Simulation summary

PET-OMat-S (machine-learned potential) gives Au3In (space group #139) a ΔEf of -0.1 eV/atom. BLYP gives BaSiN2 (space group #122) (+1.6% equibiaxial strain in (110)) a strain-induced change in total energy of 3.380 meV/atom and a mean in-plane normal stress in the tension-positive convention of 2.167 GPa.